DFT results

## Ti3Ir(110) surface (Fm-3m), film 8.8 angstroms in thickness
r²SCAN results
surface energy per unit area: 2.1 J m-2